According to PBE, MnCoSn4 (I422) (+2.25% biaxial strain in the (110) plane) (remark: doubtful) has a density of states within about 0.4 eV of the Fermi level of 0.587 states/eV per atom, a largest spin moment on one atom of 2.784 μB, an energy relative to the unstrained cell of 10.01 meV/atom and a mean in-plane stress, positive in tension of 3.512 GPa.